crystal & symmetry & functional & N(E$_{F}$) [per eV per atom] \\
\hline
orthorhombic Bi$_{2}$Ca$_{3}$O & Cmcm & r2SCAN+rVV10 & 0.13 \\
tetragonal Ir$_{5}$Ru$_{2}$Mn & I4/mmm & r2SCAN & 0.78 \\
hexagonal Zr$_{5}$CBi$_{3}$ & P6$_{3}$/mcm & r2SCAN & 0.67 \\
rhombohedral Au$_{3}$BaSi & R3m & r2SCAN & 0.29 \\
orthorhombic Ir$_{2}$CrTi$_{3}$ & Cmmm & r2SCAN & 0.25 \\
tetragonal Ga$_{3}$La$_{2}$Ca & P4/mmm & r2SCAN & 0.78 \\
orthorhombic SnIr$_{5}$Sc$_{2}$ & Pbam & r2SCAN & 0.40 \\
Na2AgMnBr6 & P1 & r2SCAN+U+rVV10 & 0.17 \\